Simulation summary

Calculations on Mn1 Pb1 Rh2 in No. 225 with r2SCAN yield a K_0 of 167 GPa.